First-principles data

With r2SCAN meta-GGA, we obtain for MnNi (space group Amm2) (+1% uniaxial strain along [010]) a magnetization M of 0.00 Bohr magnetons per atom.